First-principles data

Calculations on Cl in Pbca with DFT-LDA (remark: doubtful: it relaxed to a cell whose proportions differ from the given one's by over 8%) yield a calculated smallest direct gap of 1.482 eV.
With DFT-LDA, we obtain for SeS in P1 (at 6 GPa) a calculated smallest direct gap of 1.044 eV.